DFT results

B3LYP-D4/C-PCM with 12 explicit outer waters gives aqueous-phase [Ce(NO$_2$)(H$_2$O)$_7$]2+ (capped square antiprismatic, doublet, ligand bound by 2 O; ligand, in any protonation state: nitrite) a mean bond length from Ce to the ligand's O of 2.767 Å, a mean bond length from Ce to water of 2.586 Å, a number of hydrogen bonds donated to the outer waters of 12 and a number of hydrogen bonds accepted from the outer waters of 5. B3LYP-D4/C-PCM with 12 explicit outer waters predicts that [Ce(NO$_3$)(H$_2$O)$_8$]³⁺ in aqueous solution (tricapped trigonal prismatic, singlet, ligand bound by 1 O; ligand, in any protonation state: nitrate) has a mean bond length from Ce to the ligand's O of 2.449 Å, a mean bond length from Ce to water of 2.457 Å, a number of hydrogen bonds donated to the outer waters of 14 and a number of hydrogen bonds accepted from the outer waters of 3.